Simulation summary

| crystal | case | method | remark | result |
|---|---|---|---|---|
| adsorbate-free W(110) | F atom (in F3Si; bonded to Si, and to W of the surface; one of 2 alike) of reacted SiF4 (split into F3Si (on W) and F (on W)), adsorption density 0.88 nm⁻² | r2SCAN ΔSCF on r2SCAN+rVV10 geometries | not checked against measurements; other products may be lower | F 1s binding energy shift relative to F bonded to Si in gas-phase SiF4 (work function of the adsorbate-free surface added) -3.85 eV; initial-state term of ΔE_B(F 1s) relative to F attached to Si in SiF4 gas, after adding the work function Φ of the adsorbate-free surface -0.17 eV; core-hole screening part of the F 1s CLS relative to F bonded to Si in an isolated SiF4 molecule, with the pre-adsorption surface work function added to the binding energy -3.68 eV |
| Ru growth on Ru(10-15) by thermal ALD with alternating pulses of Ru(acac)3 and N2H4 | doses: 10 Pa for 2 s then 100 Pa for 10 s, with 5 s purges, acac: acetylacetonate | a mean-field microkinetic model on optB88-vdW//rev-vdW-DF2 (worse than guessing on published processes) | this model missed its lab check; every site acts as a step edge in the model; the precursor already loosens a ligand as it lands; the model has no sink for the precursor's carbon, so any that stays limits growth; self-limited growth | net growth per cycle (GPC) of Ru at 400 °C 0.52 atoms/nm² |